When MgHf$_{2}$C in R3m, #160 is calculated with r²SCAN, the volume is 18 Å3/atom.

When Zn$_\text{Bi}$ in LiSn$_{2}$BiSe$_{4}$ in P2/m, #10 (1-in-4 replacement) is calculated with N12, the calculated HOMO-LUMO energy gap ΔE$_{HL}$ is 0.000 eV.

We ran HSE on Vac$_\text{Ga}^{0}$ (site 3 of 5) in InGa$_{5}$AlSb$_{7}$ in Cm, #8 (supercell of 42 atoms) and found that its calculated HOMO-LUMO energy gap ΔE$_{HL}$ is 0.000 eV.

We ran r²SCAN on Au$_\text{Mn}$ in thortveitite-type Mn$_{2}$P$_{2}$O$_{7}$ (1-in-8 replacement) (remark: not the ground state; doubtful: the moment doesn't fit the electron count, so bands are partly filled on this k-mesh) and found that its cell spin magnetic moment is 35.51 μ_B and its largest local magnetic moment (spin contribution) is 4.411 μ_B.